Calculated properties

At the PBEsol with a finer k-mesh on r²SCAN+rVV10 geometries level, a shorted parallel-plate capacitor made of (0001)-oriented WZ Al₀.₇₅Y₀.₂₅N and (111)-oriented, nitrogen-terminated ZrN electrodes (rock-salt ZrN contacts strained to fit a film 8 cation layers thick, ordered alloy with the less common cation in zigzag chains, single polarization domain) (remark: the same calculation in HSE06 missed its lab check; an electrode reconstructed; an interface reacted) shows an electron barrier (interface that the polarization points away from) of 2.36 eV, an electron barrier (interface that the polarization points toward) of 1.61 eV, a hole barrier (interface that the polarization points away from) of 0.41 eV and a hole barrier (interface that the polarization points toward) of 1.16 eV.

According to r²SCAN molecular dynamics, the recoil ejection of GeH from the surface of Si₀.₅Ge₀.₅(100):OH,H with OH at the Si and H at the Ge of each dimer, alternating sides of the row (kick along the outward normal to the group GeH as a whole, which has 2 Ge-Ge and 1 Ge-Si bonds to the surface and whose Ge lies 2.09 Å below the highest atom, 1.22 nm² cell at 0 K, one trajectory after a recoil of 8.068 eV, the departing fragment being the kicked atoms with any ligands that hung on them, less any that have broken away) has a greatest force pulling the departing fragment back of 4.08 eV/Å and a rise of the departing fragment at the greatest force of 1.07 Å.

At the HSE level, Re on Ti's site in tetragonal PbTiO3 in P4mm (with the pure elements as reservoirs) (remark: a hybrid suits this metal reservoir poorly; not checked against measurements) shows a formation energy with Fermi level in mid gap of 5.86 eV, a most stable charge with Fermi level in mid gap of 2 e, a formation energy with Fermi level at valence band top (charge +3) of 1.58 eV, a formation energy with Fermi level at valence band top (charge +2) of 2.75 eV, a formation energy with Fermi level at valence band top (charge +1) of 4.41 eV and a formation energy with Fermi level at valence band top (charge 0) of 6.35 eV.

At the r²SCAN level, an interstitial oxygen atom next to a substitutional hafnium impurity at the silicon site (Oᵢ–Hf_Si) in beta-trisilicon tetranitride in P6₃/m, no. 176 (spin-polarized, total moment 1 μB at charge state -1 and 0 μB at charge state -2, not the lowest-energy structure but a metastable one at charge state -1) (remark: one charge is never the lowest (negative U); such barriers missed their lab check, and real ones can be far lower) shows a classical capture barrier from the configuration-coordinate curves (electron capture at charge -1) of 2.01 eV.